[r2SCAN on HSE06 geometries] wurtzite AlN, aluminum-site iron, charge -1, spin 2, about Cs symmetry, nucleus: N with 3 Al at 1.84 Å and 1 Fe at 2.08 Å, 2.08 Å from the atom with the most spin: quadrupole coupling eQVzz/h of ¹⁴N = -0.30 MHz, net spin on the atom (in its Voronoi cell) = 0.070 electrons
[r2SCAN on HSE06 geometries] tetragonal GeO₂, germanium-site aluminum adjacent to oxygen-site nitrogen, charge +1, spin 1/2, about C1 symmetry, nucleus: N with 1 O at 1.42 Å, 1 Al at 1.89 Å and 1 Ge at 1.94 Å, part of the defect and with the most spin (remark: this charge is never the stable one): quadrupole coupling eQVzz/h of ¹⁴N = -6.48 MHz, net spin on the atom (in its Voronoi cell) = 0.769 electrons
[DD-PBE0 on HSE06 geometries] hexagonal BN, boron-site carbon adjacent to a boron vacancy, at the measured lattice, charge 0, spin 1, about Cs symmetry, nucleus: N with 3 B at 1.44 to 1.46 Å, 2.39 Å from the atom with the most spin (remark: not fully relaxed; the sign means little, as η is near 1): quadrupole coupling eQVzz/h of ¹⁴N = 0.35 MHz
[r2SCAN on HSE06 geometries] wurtzite ZnO (P63mc), N on O's site next to S on O's site, charge +2, spin 1/2, about C1 symmetry, nucleus: N with 1 S at 1.67 Å and 3 Zn at 2.05 to 2.09 Å, part of the defect and with the most spin: quadrupole coupling eQVzz/h of ¹⁴N = -4.65 MHz, net spin on the atom (in its Voronoi cell) = 0.388 electrons